Calculated properties

MoRu2Co (P-6m2) by DFT (PBE) -> density of states within about 0.4 eV of the Fermi level 1.176 states/eV per atom, spin polarisation near the Fermi level -5.38 %, largest spin moment on one atom 1.340 μB
Al2AsP (P-4m2), 2 + 2 superlattice by DFT (PBE) -> density 2.996 g/cm³, mean distance to the nearest neighbour 2.425 Å, lattice constant a 3.974 Å, lattice constant c 11.22 Å, mean distance from P to its 4 nearest neighbours 2.402 Å, mean distance from As to its 4 nearest neighbours 2.463 Å
Li₂AgAuPd₂O₄ (Pmm2, no. 25), 2/2 superlattice by DFT (PBE) -> calculated band gap 0.26 eV
Y₄SbBi₃ (Pm3̄m, no. 221) by PET-OMAD-S+D3(BJ) (machine-learned potential) -> energy of formation -1.06 eV per atom
PdPtGeSi (Pm, no. 6), 1/1 superlattice by DFT (PBE) -> mean distance from Pd to its 10 nearest neighbours 2.730 Å, mean distance from Pt to its 10 nearest neighbours 2.732 Å
rutile HfO₂ by DFT (PBEsol) -> mean electronic relative permittivity 4.724, long-wavelength refractive index (mean over directions) 2.173, birefringence (extraordinary less ordinary index) 0.134 [measured: HfO2 (phase not stated): electronic permittivity = 4 (refractive index squared), refractive index = 1.95 (infrared)]
Ti₂SiGe (Pmmm, no. 47) by DFT (LDA) -> energy of formation -0.55 eV per atom
TaNb₂N₃ (Cm, no. 8) by DFT (r2SCAN) -> calculated band gap 0.00 eV
GaSe, two-dimensional crystal, bilayer, parallel stacking, Se over Se by hybrid DFT (HSE06) -> electron affinity 3.41 eV
AlVSe2S2 (P2/m), 2 + 2 superlattice by PBE+D3(BJ) -> volume 19.1 Å³ per atom
TiPdPtNiSi₄ (Pm, no. 6), 1/1 superlattice by MACE-MPA-0 (machine-learned potential) -> shear modulus (Hill average) 51.47 GPa, Young's modulus (Hill average) 138.2 GPa, highest zone-centre vibration of the computed cell 333.2 cm⁻¹
Ga₂O₃ (Cmc2₁, no. 36) by GLLB-SC -> calculated band gap 5.34 eV [measured: Ga2O3 (phase not stated): band gap = 4.8 eV (native surface oxide on Ga)]